{"compound": "BaRhH2", "space_group": "P4/mmm, No. 123", "method": "r²SCAN", "electrical resistivity of a square nanowire 8 nm wide at room temperature (r2SCAN) [μΩ·cm]": 8.9}
{"compound": "LaGaSi", "space_group": "I4_1md, No. 109", "method": "r²SCAN", "electrical resistivity of a square nanowire 8 nm wide at room temperature (r2SCAN) [μΩ·cm]": 101.8}
{"compound": "MgPd3H", "space_group": "Pm-3m, No. 221", "method": "r²SCAN", "electrical resistivity of a square nanowire 8 nm wide at room temperature (r2SCAN) [μΩ·cm]": 38.7}
{"compound": "SrAu2Si2", "space_group": "I4/mmm", "method": "r²SCAN", "electrical resistivity of a square nanowire 8 nm wide at room temperature (r2SCAN) [μΩ·cm]": 27.0}
{"compound": "LaCu4Ga", "space_group": "Cmmm, No. 65", "method": "r²SCAN", "electrical resistivity of a square nanowire 8 nm wide at room temperature (r2SCAN) [μΩ·cm]": 26.1}
{"compound": "KBe2Sb2", "space_group": "I4/mmm, No. 139", "method": "r²SCAN", "electrical resistivity of a square nanowire 8 nm wide at room temperature (r2SCAN) [μΩ·cm]": 29.1}
{"compound": "PtTl", "space_group": "P6/mmm", "method": "r²SCAN", "electrical resistivity of a square nanowire 8 nm wide at room temperature (r2SCAN) [μΩ·cm]": 12.5}
{"compound": "UZr2C3", "space_group": "Immm, No. 71", "method": "r²SCAN", "electrical resistivity of a square nanowire 8 nm wide at room temperature (r2SCAN) [μΩ·cm]": 19.3}
{"compound": "Sc2NH2", "space_group": "P-3m1, No. 164", "method": "r²SCAN", "electrical resistivity of a square nanowire 8 nm wide at room temperature (r2SCAN) [μΩ·cm]": 38.2}
{"compound": "TiTaAl6", "space_group": "P4/mmm, No. 123", "method": "r²SCAN", "electrical resistivity of a square nanowire 8 nm wide at room temperature (r2SCAN) [μΩ·cm]": 48.0, "charge-carrier thermal conductivity κe (300 K) [W/(m·K)]": 46}
{"compound": "Hf3HgB4", "space_group": "Pmmm", "method": "r²SCAN", "electrical resistivity of a square nanowire 8 nm wide at room temperature (r2SCAN) [μΩ·cm]": 47.9}
{"compound": "HfTiOs2", "space_group": "Fm-3m", "method": "r²SCAN", "electrical resistivity of a square nanowire 8 nm wide at room temperature (r2SCAN) [μΩ·cm]": 40.1}